PET-OMat-S (machine-learned potential) gives a neutral titanium antisite on the germanium site in CoIrTiGe [I-4m2] (vs. pure elements, 32 atoms/cell) an energy of formation of -0.17 eV.
DFT (r2SCAN) predicts that a neutral germanium vacancy defect in Hf2GeAs3 [P-4m2] (vs. pure elements, 24 atoms/cell) has an energy of formation of 0.05 eV.
DFT (LDA) gives a neutral oxygen vacancy defect (site 1 of 4) in AsNbO4 [Pc] (vs. pure elements, 24 atoms/cell) (remark: doubtful: it includes the strain energy of another functional's geometry) an energy of formation of 4.63 eV.
hybrid DFT (HSE06) gives a neutral scandium antisite on the aluminum site (site 3 of 4) in Al4ScN5 [Cm] (vs. pure elements, 50 atoms/cell) (remark: doubtful: it includes the strain energy of another functional's geometry) an energy of formation of -0.13 eV.